Computed values

crystal & system & theory & remark & quadrupole coupling C_Q of ⁷¹Ga [MHz] & field-gradient asymmetry η \\
\hline
amorphous In-Ga oxide (In:Ga = 2:1) & Ga atom (bonded to 4 O; to 5 O without the defect; 3.24 Å from the defect) at an O vacancy holding one H (charge -1; as H on metal; the missing O was bonded to 2 In and 2 Ga; nearest metals In at 1.9 Å, Ga at 2.1 Å, In at 2.2 Å, Ga at 2.3 Å and Ga at 3.4 Å) & r2SCAN & such values missed their lab check; a learned potential made the glass; it may ionize in a larger cell; metals trap two of the electrons, and in HSE06 such forms are almost never as stable as charge +1; includes a lasting rearrangement of the glass & -11.9 & 0.56 \\